First-principles data

1. niobium telluride (Nb5Te4) (I4/m), +2% uniaxial strain parallel to [001]: GGA-PBEsol (remark: doubtful) energy relative to the unstrained cell 2.647 meV/atom